Task: estimate the r²SCAN+rVV10 result for an isolated Ru adatom on Mo(110) with 25% Si in the top layer (remark: the added element's arrangement is assumed).
Answer: shortest distance to an Si atom at the most stable adsorption site 2.28 Å, height above the topmost atom of the clean surface at the most stable adsorption site 1.40 Å, Bader charge at the preferred adsorption site -0.92 e and adatom local spin magnetic moment, magnitude, by Hirshfeld analysis at the energetically most favorable site 0.28 Bohr magnetons

Task: estimate the r²SCAN+rVV10 result for the reaction Si-H + HCl → Si-Cl + H2 of one molecule with one Si-H bond in hydrogenated amorphous silicon carbonitride (SiCN:H) with 39% H (modelled as Si36N22C28H54) (at one 1.5 Å bond picked for a low product, with the attacked Si bonded to 1 H, 1 N and 2 C, and the leaving H to 1 Si, with the molecule beside it, before it reacts) (remark: the glass is a bond-switching model).
Answer: net Bader charge of the silicon atom under attack 2.83 e, Bader charge of the leaving hydrogen -0.68 e, net Bader charge on the reacting molecule's Cl -0.32 e and atoms-in-molecules (AIM) net charge of the transferred hydrogen 0.31 e

Task: estimate the harmonic transition-state theory on r²SCAN+rVV10//rev-vdW-DF2 result for the bond scission of adsorbed CH₃CCHC(CH₃)O that gives CH₃CCH* and CH₃CO* on the Si-terminated (111) surface of CoSi₂ (remark: the same calculation in rev-vdW-DF2 missed its lab check on barriers).
Answer: log10(k1/s⁻¹), forward step, T = 200 °C 9.0, log10(k1/s⁻¹), forward step, T = 300 °C 9.6, log10(k1/s⁻¹), forward step, T = 400 °C 10.0 and log10(k_rev/s⁻¹) at 300 °C, per site at unit coverages 5.0

Task: estimate the ωB97M-V//ωB97X-D3(BJ) result for gaseous Ni(CH2CHCH2)Cl.
Answer: ΔE(singlet → triplet) 27.1 kJ mol⁻¹

Q: What does rev-vdW-DF2 give for one Mn atom on free-standing pristine monolayer 1H-NbS2 (remark: not checked against measurements; assumes that the spin changes freely)?
A: The penetration barrier through the sheet from the landing site is 2.85 eV.

Q: What does rev-vdW-DF2 give for the reaction SiHBr* → SiBr* + H* on Si-terminated NbSi2(10-12) (remark: this method missed its lab check)?
A: The activation energy (Ea) relative to the adsorbed reactant state is 0.02 eV.

Q: What does r²SCAN+rVV10 with HSE06 band edges + a polaron self-interaction correction give for a Ge_{Te} center in zinc-blende ZnTe (remark: spin-orbit coupling matters here, and is left out; may be too deep)?
A: The (−/2−) charge transition level above the VBM is 1.24 eV and the (−/2−) charge transition level below the CBM is 1.08 eV.

Task: estimate the rev-vdW-DF2//r²SCAN+rVV10 result for clean amorphous InGaZnO₄ with adsorbed XeF₂ (non-dissociative adsorption, θ = 0.86 nm⁻²) (remark: not checked against measurements; one small patch, and a learned potential made the glass; at best metastable, as a reacted form is lower in r2SCAN+rVV10).
Answer: energy of adsorption, negative when adsorption is favorable -0.74 eV

Q: What does LDA give for TiO₂ in the rutile structure ((111)-oriented film strained by 50% of its lattice mismatch with MoO₂, C2/c phase) (remark: not checked against measurements)?
A: The strain energy relative to the unstrained cell is 27.4 meV per formula unit, the average in-plane normal stress (positive in tension) is 5.3 GPa, the strain applied to the film plane via the basal-plane lattice parameter (tension positive) is 2.89 % and the in-plane film strain due to the mismatch in c (positive if tensile) is -2.76 %.

Task: estimate the optB88-vdW//r²SCAN+rVV10 result for H2 adsorbed on a full inhibitor layer of methanesulfonic acid (bound by MeSO3H + OH* → CH3SO3* + H2O; 0.7 per nm²) on methylated amorphous SiO2 (a model of SiOCH), with 2.8 Si-CH3 and 1.4 OH per nm² (1.45 nm² cell) (remark: r2SCAN+rVV10 missed its lab check on layers' densities and losses; one patch of a glass that a learned potential made; the slab may have a lower form).
Answer: E_ads of the molecule (negative = bound) -0.14 eV

Q: What does r²SCAN+rVV10 give for a free-standing (010) film of 6 cation layers cut from monoclinic (P21/c) HfO2 (with 1 × (O added as a peroxide) on each face per 26 Å² cell) (remark: not checked against measurements; rough)?
A: The E(triplet) − E(singlet) is 4.7 eV.

Q: What does BEEF-vdW on rescaled rev-vdW-DF2 geometries give for Ru substituting for one Ni atom 1.7 Å beneath the (100) surface of ferromagnetic Ni (remark: the same calculation in rev-vdW-DF2 missed its lab check on pure metals)?
A: The ΔE for host + Ru(s) → host with Ru replacing one Ni + Ni(s, ferromagnetic) is 0.39 eV and the E_seg (vs. equivalent site 5.2 Å deep, negative when this site is preferred) is -0.05 eV.

Task: estimate the ωB97M-V/SMD//B3LYP-D4 with 12 explicit outer waters result for [Ga(C₅HF₆O₂)(H₂O)₄]²⁺(aq) (octahedral, singlet, ligand bound by 2 carbonyl O; ligand, in any protonation state: hexafluoroacetylacetonate).
Answer: net IAO charge on the outer-sphere waters 0.69 e

Q: What does r²SCAN+rVV10 give for the reaction O-H* + Hf(NEtMe)4 → O-Hf(NEtMe)3* + HNEtMe (first ligand exchange) on hydroxylated β-Ga2O3(010), with 5.8 terminal OH and 5.8 bridging OH per nm² (1.37 nm² cell)?
A: The qB(reacting O, TS) is -1.33 e, the qB(reacting H, TS) is 0.57 e, the qB(reacting Hf, TS) is 2.46 e and the qB(reacting N, TS) is -1.25 e.

Q: What does ωB97M-V//ωB97X-D3(BJ) give for the electron-impact fragmentation of WHF₂ gas into the cation WF₂⁺ and the atomic anion H⁻ (remark: not checked against measurements; a ground state's spin is unsure)?
A: The thermochemical reaction threshold ΔE(0 K) is 10.40 eV.

Task: estimate the r²SCAN ΔSCF on r²SCAN+rVV10 geometries result for a surface F atom (bonded to Si; level with the adsorbate-free surface's top heavy atom) beside reacted GaMe3 (split into C2H6Ga (on Si) and CH3 (on Si)) on Si(100)-(2×1), with one F on each dimer atom (coverage 0.85 per nm²) (remark: its lab check passed, but had no case like this; other products may be lower).
Answer: F 1s binding energy (referenced to the vacuum level of the adsorbate-free surface, calibrated to one measured line) 692.91 eV

Q: What does RPBE on rescaled r²SCAN geometries give for a free-standing 0.43 nm thick (110) film of Al3Sc (space group Pm-3m) (3 atomic layers, both faces Al-terminated) (remark: functionals differ widely on its moments)?
A: The DOS at EF is 0.795 states/(eV atom).

Q: What does dielectric-dependent range-separated hybrid r²SCAN give for Mo-for-B substitution in a suspended h-BN monolayer?
A: The stable defect charge q (EF = midgap) is 0.00 e, the most positive thermodynamically stable charge is 1 e and the q_min (stable charge states) is -1 e.

Task: estimate the ωB97M-V//r²SCAN+rVV10 result for the reaction N-H* + Ru(C6H6)(chd) → N-Ru(chd)(C6H6·H)* (Ru(C6H6)(chd) = (benzene)(1,3-cyclohexadiene)ruthenium) on AlN(0001) with 3/4 ML NH₂ and 1/4 ML NH₃ on the top-layer Al atoms (in-plane cell area 1.00 nm²) (remark: r2SCAN+rVV10 missed its lab check on barriers; a higher saddle may lie on the way; a lower path may exist; the polar slab has an unscreened field).
Answer: activation barrier relative to the adsorbed state 3.86 eV and ETS − E(separated reactants) 3.12 eV

Task: estimate the harmonic transition-state theory on rev-vdW-DF2 result for splitting of Al(CH₂CHCH₂)(CH₃)* into Al(CH₂CHCH₂)* + CH₃* on the mixed aluminum/iridium-terminated IrAl(110) surface (remark: this method missed its lab check on barriers; the saddle has no imaginary mode on a rigid slab).
Answer: log10(k1/s⁻¹), forward step, T = 200 °C 2.5, log10(k1/s⁻¹), forward step, T = 300 °C 4.3, log10(k1/s⁻¹), forward step, T = 400 °C 5.5 and log10(k_rev/s⁻¹) at 300 °C, per site at unit coverages 8.2

Q: What does PBEsol + Boltzmann transport give for CsCl-type NiAl(110) with one surface Ni vacancy per cell (surface cell area 93 Å²) (remark: the same calculation in r2SCAN missed its lab check on pure metals)?
A: The surface diffuseness 1 − p (0 = fully specular) is 0.365, the Δρ·d per surface, thick-film limit, averaged over current directions is 5.02 μΩ cm nm, the thickness-normalised excess resistivity Δρ·d for one surface of a thick film, current in the [001] direction is 5.04 μΩ cm nm, the thickness-normalised excess resistivity Δρ·d for one surface of a thick film, current in the [11̄0] direction is 4.98 μΩ cm nm, the per-defect diffuse scattering cross section is 16.0 Å² and the Δ(ρt) relative to the clean surface, per defect per nm² is 2.21 μΩ cm nm.

Task: estimate the HSE06 on r²SCAN+rVV10 geometries result for the 180° (101̄0) wall in R3c-structured LiNbO₃ (X wall, -1% biaxial strain in the (0001) plane) (remark: not checked against measurements).
Answer: computed band gap (of a single domain, on the supercell's k-mesh) 5.03 eV, computed band gap (with the walls, on the supercell's k-mesh) 4.20 eV, valence band maximum relative to that of a single domain 0.19 eV and conduction band edge relative to a single domain's -0.64 eV

Task: estimate the r2SCAN result for interstitial Cl in Ru (space group P63/mmc) (under 1 bar of Cl2, if no compound forms) (remark: not checked against measurements; the small cell strains the interstitial, raising its energy).
Answer: common logarithm of the equilibrium Cl-to-host atom ratio in solid solution at 100 °C -97.6, common logarithm of the equilibrium Cl-to-host atom ratio in solid solution at 400 °C -56.3 and common logarithm of the equilibrium Cl-to-host atom ratio in solid solution at 800 °C -37.1

Q: What does r2SCAN give for a Ga atom (bonded to 4 O; 2.69 Å from the defect) at interstitial H (charge -1; as H on metal; nearest metals Zn at 1.6 Å, Ga at 1.8 Å, Ga at 2.7 Å, Ga at 3.4 Å and Ga at 3.4 Å) in amorphous multicomponent oxide with In, Ga and Zn cations in a mole ratio of 1:4:1 (remark: not checked against measurements; a learned potential made the glass; usually not the lowest form at this charge; without the cell's charged background, about 0.2 eV higher per unit of positive charge; with the core hole its sign may differ)?
A: The Ga 1s XPS binding energy shift (initial-state approximation) referenced to the mean of all Ga sites in the defect-free film is 0.02 eV and the ΔEB(Ga 1s, initial state) with respect to the same site in the defect-free cell is -0.22 eV.